| Crystal | Symmetry | System | Method | Remark | Result |
|---|---|---|---|---|---|
| orthorhombic Sn9Si3O16 | C222 | -3% biaxial strain in the (001) plane | r²SCAN+rVV10 | - | hole mass (harmonic mean over directions) 1.290 m_e |
| orthorhombic Sc2PbS4 | Pnma | +2.4% biaxial strain in the (001) plane, other dimensions held | DFT (PBEsol) | - | hole mass (harmonic mean over directions) 0.591 m_e; energy relative to the unstrained cell 11.16 meV/atom; mean in-plane stress, positive in tension 3.456 GPa |
| Ba3ZrTi2O9 | P4/mmm | +4.5% shear strain between [110] and [001] | DFT (PBEsol) | doubtful | hole mass (harmonic mean over directions) 1.245 m_e |
| monoclinic HgZnS2 | P2 | -2.4% uniaxial strain along [001] | DFT (PBE) | doubtful | hole mass (harmonic mean over directions) 0.805 m_e |
| tetragonal Pb2ZrHfO6 | P4mm | - | DFT (PBEsol) | - | hole mass (harmonic mean over directions) 0.558 m_e |
| tetragonal La3Ti2N3O4 | I-4m2 | -3% biaxial strain in the (001) plane | DFT (PBE) | - | hole mass (harmonic mean over directions) 0.670 m_e; energy relative to the unstrained cell 23.38 meV/atom; mean in-plane stress, positive in tension -9.517 GPa |
| tetragonal CsGeBrCl2 | P4/mmm | on the lattice of CsSnBrCl2 | DFT (PBEsol) | - | hole mass (harmonic mean over directions) 0.143 m_e |
| HgZn5Te6 | Pm | - | rSCAN | - | hole mass (harmonic mean over directions) 0.214 m_e |